Within r2SCAN meta-GGA, HfMoSb4 in Cm is found to have a κ-weighted median phonon MFP (r2SCAN, BTE, 300 K) of 44.8 nm and a 4ph scattering rate Γ_4ph normalised by the total rate for heat-carrying modes at 300 K (BTE with r2SCAN force constants) of 2.9 %.
Bi2SnTe4 in R-3m was studied in r2SCAN+rVV10, where its κ-weighted median phonon MFP (r2SCAN, BTE, 300 K) equals 13.5 nm and its 4ph scattering rate Γ_4ph normalised by the total rate for heat-carrying modes at 300 K (BTE with r2SCAN force constants) equals 10.0 %.
Within r2SCAN meta-GGA, EuB2S4 in P21/c is found to have a κ-weighted median phonon MFP (r2SCAN, BTE, 300 K) of 22.0 nm and a 4ph scattering rate Γ_4ph normalised by the total rate for heat-carrying modes at 300 K (BTE with r2SCAN force constants) of 8.0 %.
Sr2Ga2O5 in Pbca was studied in r2SCAN meta-GGA, where its κ-weighted median phonon MFP (r2SCAN, BTE, 300 K) equals 41.7 nm, its isotropic average of the lattice thermal conductivity tensor at 300 K without isotopic disorder (phonon Boltzmann equation, r2SCAN meta-GGA) equals 2.39 W/mK and its 4ph scattering rate Γ_4ph normalised by the total rate for heat-carrying modes at 300 K (BTE with r2SCAN force constants) equals 12.3 %.
ScInTe2 in R-3m was studied in r2SCAN meta-GGA, where its κ-weighted median phonon MFP (r2SCAN, BTE, 300 K) equals 6.3 nm and its 4ph scattering rate Γ_4ph normalised by the total rate for heat-carrying modes at 300 K (BTE with r2SCAN force constants) equals 23.0 %.
Within r2SCAN+rVV10, InSn2Sb in I-42d is found to have a κ-weighted median phonon MFP (r2SCAN, BTE, 300 K) of 208.7 nm and a 4ph scattering rate Γ_4ph normalised by the total rate for heat-carrying modes at 300 K (BTE with r2SCAN force constants) of 21.7 %.
Within r2SCAN+rVV10, BSe in R-3m is found to have a κ-weighted median phonon MFP (r2SCAN, BTE, 300 K) of 159.5 nm, an isotropic average of the lattice thermal conductivity tensor at 300 K without isotopic disorder (phonon Boltzmann equation, r2SCAN meta-GGA) of 159.76 W/mK and a 4ph scattering rate Γ_4ph normalised by the total rate for heat-carrying modes at 300 K (BTE with r2SCAN force constants) of 3.1 %.
Within r2SCAN meta-GGA, GdBiO3 in R-3 is found to have a κ-weighted median phonon MFP (r2SCAN, BTE, 300 K) of 24.8 nm and a 4ph scattering rate Γ_4ph normalised by the total rate for heat-carrying modes at 300 K (BTE with r2SCAN force constants) of 9.9 %.